Computed values

Crystal; Symmetry; System; Theory; Remark; Result
Sr3Ca3CoCu2Al3; Cm; -; DFT (PBEsol); -; lowest zone-center optical phonon frequency (negative if imaginary) 69.11 cm⁻¹
CuC₂NH₂Br; #2; +1.2% biaxial strain in the (010) plane; r²SCAN+D3(BJ); -; computed smallest direct gap 1.292 eV
Pb3GeSi6; R3m; -; LAK; -; density of states N(E) averaged over approximately E_F ± 0.2 eV 0.088 states/eV per atom
Ni2PtAl3; Cmmm; -; MACE-MPA-0 (machine-learned potential); -; formation energy from the elements -0.7 eV atom⁻¹
B1 hafnium(III) nitride; -; -; PET-OMAD-S (machine-learned potential); without LO-TO splitting; highest-frequency Γ mode without LO–TO splitting 519 cm⁻¹
VCu₃; #139; -; hybrid DFT (HSE06); -; "density of states N(E) averaged over approximately E_F ± 0.4 eV 0.436 states/eV per atom; ω_max(Γ) of the simulation cell 270.6 cm⁻¹"
Sr₃InO; #221; -; HSE03; without LO-TO splitting; highest-frequency Γ mode without LO–TO splitting 218 cm⁻¹
ZrTe₂Cl₂; #12; -; r²SCAN+D3(BJ); -; "density 4.963 g cm⁻³; mean nearest-neighbour (NN) spacing 2.623 Å; unit cell dimension a 6.669 Å; unit cell dimension b 12.85 Å; c-axis length 7.233 Å; conventional unit cell angle β 115.7 deg"